HfTi3N4 (P-6m2) / SCAN (remark: doubtful: the k-mesh, or the interpolation on it, may be too coarse) / N(E) within ~0.2 eV of EF 0.311 states/eV per atom
RbBe3NiF9 (P-6c2) / PBE+U / total magnetic moment per atom 0.14 μB/atom
HfVSi8C10 (Cm) / PET-OMat-S (machine-learned potential) / modulus of rigidity (Hill average) 114.7 GPa / E_Hill 287.1 GPa
GaAl2P3 (P3m1) / GFN1-xTB (tight binding) / atomic volume 21.8 Å3/atom
cesium hexabromoselenate (Cs2SeBr6) (Fm-3m) / r2SCAN+D3(BJ)-ATM / atomic volume 34.6 Å3/atom
YAl4N5 (Immm) / DFT (PBE) / volumetric mass density 4.469 g/cm^3 / average nearest-neighbour interatomic distance 2.045 Å / cell length a 2.973 Å / length of lattice vector b 4.437 Å / unit cell dimension c 15.04 Å / average nearest-neighbor distance at the 6-coordinate Al site 2.121 Å
AgAu4Sn (P-6m2) / DFT (PBE) / E_f -0.04 eV per atom
Ta2NbSe2Te4 (Cm), +0.75% strain applied along the [001] axis / PBE+D3(BJ) / atomic volume 23.6 Å3/atom
LaInGa (P-6m2), under biaxial strain of -1.5% in the (10-10) plane / PET-OMat-S (machine-learned potential) / ΔE vs. the undeformed cell 3.862 meV/atom / mean in-plane stress σ∥ (positive = tensile) -1.538 GPa
Sr2CuTl2O6 (Cmce), -2.4% strain applied along the [010] axis / MACE-MPA-0 (machine-learned potential) / ΔE vs. the undeformed cell 2.469 meV/atom / uniaxial tensile stress (negative in compression) -2.177 GPa
ordered Pt5TlAs0.5P0.5 (Pmmm), -0.8% strain applied along the [100] axis / PET-OMAD-S (machine-learned potential) / atomic volume 16.1 Å3/atom
DyMnSi (Pnma) / DFT (PBE) / cell length a 6.956 Å / length of lattice vector b 4.107 Å / unit cell dimension c 7.713 Å
Sc5In2N7 (C2/m), under biaxial strain of -2.25% in the (001) plane / PW91 / me* 0.39 m_0
Li2VCrO4 (C2/c) / r2SCAN meta-GGA / total magnetic moment per atom 0.62 μB/atom
yttrium tantalate (YTaO4) (Cmmm) / r2SCAN0 / calculated energy band gap 5.35 eV [experiment: YTaO4 (phase not stated): optical gap = 5.1 eV (undoped, absorption and luminescence spectra)]
ordered Nb0.8Ta0.2N (I4/mmm) / DFT (PBEsol) / E_f -1.15 eV per atom